First-principles data

- O_i near the o-HfO2(100)/a-SiO2 interface, z = 1.2 Å into a-SiO2 (z = 0 at interface 1), nearest bonded atoms 2 O at q = +2, 1 Hf and 1 Si at q = -2: r2SCAN (remark: one site in one model; includes a wider rearrangement of the stack; the defect moves or rebonds away from this site; its depth differs with its charge; the same calculation in HSE06 missed its lab check) transition level above valence band of orthorhombic HfO2 (+1/0) 0.91 eV